DFT results

| compound | symmetry | system | functional | remark | result |
|---|---|---|---|---|---|
| trigonal Ge2 In1 Sc1 Se5 | P3m1, No. 156 | - | DFT (LDA) | - | density of states within about 0.2 eV of the Fermi level 0.300 states/eV per atom |
| tetragonal V1 W2 | I4/mmm, No. 139 | +1.5% shear strain between [001] and [110] | MACE-MPA-0 (machine-learned potential) | without LO-TO splitting | highest zone-center phonon frequency 282 cm⁻¹ |